Computed values

O1 Sr1 Te1 Zn1 in #186 by LMBJ -> harmonic mean of the directional hole effective masses 0.429 m0